Within r2SCAN meta-GGA, LaTiSbO6 in C2 is found to have a formation energy per atom of -2.8 eV per atom.
CaCo3O5 in Cmcm was studied in r2SCAN meta-GGA, where its formation energy per atom equals -1.7 eV per atom.
Within r2SCAN meta-GGA, Ta2ReN2 in I4/mmm is found to have a formation energy per atom of -1.0 eV per atom.
Mn2VSbO6 in P2_1/c was studied in r2SCAN+U, where its formation energy per atom equals -2.0 eV per atom.
LiLuTeSe in R3m was studied in r2SCAN meta-GGA, where its formation energy per atom equals -1.7 eV per atom.
Within r2SCAN meta-GGA, PaNiGa in F-43m is found to have a formation energy per atom of -0.5 eV per atom.
Within DFT (PBEsol), K3AuH5 in I4/mcm is found to have a formation energy per atom of -0.2 eV per atom.
Within r2SCAN meta-GGA, half-Heusler LiCdAs in F-43m is found to have a formation energy per atom of -0.6 eV per atom.
Within r2SCAN+rVV10, SBr3Cl in I-43m is found to have a formation energy per atom of -0.1 eV per atom.
Within r2SCAN meta-GGA, ThHfPt2 in P2_1/m is found to have a formation energy per atom of -1.2 eV per atom.
Within r2SCAN+U+rVV10, Be2MnF6 in C2/c is found to have a formation energy per atom of -3.3 eV per atom.
Within r2SCAN+rVV10, Pb2TeBr2 in P-3m1 is found to have a formation energy per atom of -0.8 eV per atom.
Ba2HfGeO6 in Fm-3m was studied in HSE06 hybrid DFT, where its formation energy per atom equals -2.8 eV per atom.
Within r2SCAN meta-GGA, CsKTc2N4 in I-4 is found to have a formation energy per atom of -0.3 eV per atom.
Within r2SCAN meta-GGA, Sc2Ni3CuSi4 in P-4m2 is found to have a formation energy per atom of -0.7 eV per atom.
Cs2TlGaF6 in Fm-3m was studied in r2SCAN meta-GGA, where its formation energy per atom equals -2.8 eV per atom.
Zr3Se2Br6 in P-3m1 was studied in r2SCAN+rVV10, where its formation energy per atom equals -1.6 eV per atom.
Within HSEsol, Cs2Rb2ZnP2 in R-3m is found to have a formation energy per atom of -0.4 eV per atom.
Within r2SCAN meta-GGA, Ca3Ni2Ge7 in Cmmm is found to have a formation energy per atom of -0.4 eV per atom.
TaIr in P4/mmm was studied in r2SCAN meta-GGA, where its formation energy per atom equals -0.6 eV per atom.
Within DFT (PBE), Ni3Ga in Pm-3m is found to have a formation energy per atom of -0.3 eV per atom.
Mg2CdSb2 in P3m1 was studied in HSE06 hybrid DFT, where its formation energy per atom equals -0.3 eV per atom.
Cs2ZrSe3 in Cmcm was studied in r2SCAN meta-GGA, where its formation energy per atom equals -1.6 eV per atom.
ErTmAu2 in Fm-3m was studied in DFT (PBE), where its formation energy per atom equals -0.9 eV per atom.
Within r2SCAN meta-GGA, Y3Au4Si4 in Immm is found to have a formation energy per atom of -0.8 eV per atom.
Within r2SCAN meta-GGA, KNiO2 in Cmcm is found to have a formation energy per atom of -1.3 eV per atom.
BaHgZnSb2 in Pnma was studied in r2SCAN meta-GGA, where its formation energy per atom equals -0.6 eV per atom.
Within HSEsol, LiNbI2Br4 in P1 is found to have a formation energy per atom of -1.0 eV per atom.
Hg3SO4 in P-1 was studied in r2SCAN+D4, where its formation energy per atom equals -0.9 eV per atom.
Within r2SCAN meta-GGA, KNaBa2F6 in Fm-3m is found to have a formation energy per atom of -3.4 eV per atom.
BaHg2CoO5 in I4/mcm was studied in r2SCAN meta-GGA, where its formation energy per atom equals -1.1 eV per atom.
Within DFT (PBE), UVN3 in Pnma is found to have a formation energy per atom of -1.1 eV per atom.